r2SCAN+rVV10 predicts that LiAs₃O₈ (#14) has a crystal density of 5.49 g/cm^3, an E_compound − E_competing phases of 22 meV/atom and a cohesive energy Ec of 4.25 eV per atom.
DFT (PBEsol) predicts that Zn₃Ga₆SnGe₂As₃P₉ (#8) has a crystal density of 4.57 g/cm^3 and an E_compound − E_competing phases of 15 meV/atom.
DFT (r2SCAN) predicts that the Li-Ta-Al compound LiTaAl₂ (#123) has a crystal density of 6.56 g/cm^3, an E_compound − E_competing phases of 85 meV/atom, a cohesive energy Ec of 4.37 eV per atom and an electronic density of states at the Fermi level N(EF) of 0.27 per eV per atom.
DFT (r2SCAN) predicts that the Ti-Ru-Pb compound Ti₃Ru₂Pb₂ (#139) has a crystal density of 9.46 g/cm^3, an E_compound − E_competing phases of 147 meV/atom, a cohesive energy Ec of 4.98 eV per atom and an electronic density of states at the Fermi level N(EF) of 0.50 per eV per atom.